Computed values

PBEsol gives Ga_In in tetragonal InPt2La2 [P4/mbm] (on 1 of 6 sublattice sites) a DOS within ~0.4 eV of E_F of 0.620 states/eV per atom.
rev-vdW-DF2 gives Sb_Pd^× (site 3 of 3) in tetragonal Pd3Ca2Sb4 [I4/mmm] (36-atom supercell) a DOS within ~0.4 eV of E_F of 0.409 states/eV per atom.
PBEsol gives Si_As in tetragonal RhLaAsO [P4/nmm] (on 1 of 8 sublattice sites) a DOS within ~0.4 eV of E_F of 0.414 states/eV per atom.
PBEsol predicts that hexagonal GaCu2Y3Mg3 [P-62m] has a DOS within ~0.4 eV of E_F of 0.734 states/eV per atom.
HSE06 predicts that orthorhombic NiPt2Ta [Pmmn] has a DOS within ~0.4 eV of E_F of 0.351 states/eV per atom.
r²SCAN predicts that tetragonal Ga4ZnLiCo6 [I4/mmm] has a DOS within ~0.4 eV of E_F of 0.645 states/eV per atom, an isotropic shear modulus μ (Hill approximation) of 98.33 GPa, an E_Hill of 248.2 GPa, an enthalpy of mixing ΔH_mix from the P4/mmm end members Co3ZnGa2 and Co3LiGa2 of -3.357 meV per atom, a ν (Hill average) of 0.262 and a longitudinal sound speed in the polycrystalline material of 5.951 km/s.
PBEsol gives tetragonal GaCuPd4As [P4/mmm] a DOS within ~0.4 eV of E_F of 0.394 states/eV per atom.
HSE06 gives C_N (site 2 of 2) in tetragonal Ti4N3 [I4/mmm] (6.67% C substitution) a DOS within ~0.4 eV of E_F of 0.408 states/eV per atom.
PBEsol gives Zr_W in orthorhombic WP2 (on 1 of 12 sublattice sites) a DOS within ~0.4 eV of E_F of 0.208 states/eV per atom.
HSE06 predicts that a neutral S-on-As antisite in La6As2SeS3 [C2/m] (36-atom cell) has a DOS within ~0.4 eV of E_F of 0.380 states/eV per atom.
PBEsol gives V_Co^× (next to 2 Co and 10 Pt) in orthorhombic Pt5Co3 [Cmmm] (32-atom supercell) a DOS within ~0.4 eV of E_F of 1.197 states/eV per atom, a spin polarization near the Fermi level of -39.77 %, a net spin magnetic moment per cell of 27.25 Bohr magnetons and a maximum local spin moment of 1.954 Bohr magnetons.
PBEsol predicts that tetragonal InCe2Ge2 [P4/mbm] has a DOS within ~0.4 eV of E_F of 3.276 states/eV per atom, a spin polarization near the Fermi level of 47.12 % and a maximum local spin moment of 0.560 Bohr magnetons.
r²SCAN gives In_Sn^× (5-fold site) in tetragonal Sn3InRh4La2 [P-4m2] (30-atom supercell) a DOS within ~0.4 eV of E_F of 0.656 states/eV per atom.
HSE06 gives In_Si in orthorhombic Zn2PdLaSi [Imm2] (11.1% In substitution) a DOS within ~0.4 eV of E_F of 0.394 states/eV per atom.
HSE06 predicts that In_Au^× in tetragonal In4AuNi [P4/mmm] (24-atom supercell) has a DOS within ~0.4 eV of E_F of 0.299 states/eV per atom.
r2SCAN+D3(BJ)-ATM predicts that N_i^× in trigonal Al4Y3Ge2 [P31m] (27-atom supercell) has a DOS within ~0.4 eV of E_F of 0.333 states/eV per atom.
optPBE-vdW predicts that Hf_V in paramontroseite VO2 (on 1 of 8 sublattice sites) (remark: doubtful: the cells may differ in a second way, such as a distortion that only some of them made, so their differences needn't come from the stated change) has a DOS within ~0.4 eV of E_F of 0.509 states/eV per atom and a maximum local spin moment of 1.233 Bohr magnetons.
r²SCAN gives Mo_Pd in tetragonal PdTa [P4/nmm] (on 1 of 16 sublattice sites) a DOS within ~0.4 eV of E_F of 0.548 states/eV per atom.
LDA predicts that Pb_Si (site 5 of 5) in triclinic ordered Sn1.5Si2.5GeC3 [P1] (on 1 of 10 sublattice sites) (remark: doubtful: the cells may differ in a second way, such as a distortion that only some of them made, so their differences needn't come from the stated change) has a DOS within ~0.4 eV of E_F of 0.114 states/eV per atom.
PBEsol gives v_Pt^× in tetragonal PtVHf2N [P4/mmm] (30-atom supercell) (remark: doubtful: two programs disagree under PBEsol) a DOS within ~0.4 eV of E_F of 0.636 states/eV per atom and a maximum local spin moment of 1.000 Bohr magnetons.
v2-sregTM gives monoclinic SnTi2NbS8 [C2] a DOS within ~0.4 eV of E_F of 0.342 states/eV per atom.
HSE06 gives tetragonal Al3CuAg3 [I4mm] a DOS within ~0.4 eV of E_F of 0.228 states/eV per atom.
rMS-RPBEl gives Y_i^× in hexagonal Al2Cu3Y [P6/mmm] (54-atom supercell) a DOS within ~0.4 eV of E_F of 0.451 states/eV per atom.
PBEsol gives V_Se^× (site 1 of 2) in monoclinic ordered InGaS1.5Se1.5 [C2] (30-atom supercell) a DOS within ~0.4 eV of E_F of 0.270 states/eV per atom.